First-principles data

BaO$_6$Sc$_2$Sn [R3, No. 146]
functional: LDA
enthalpy of formation: -3.2 eV/atom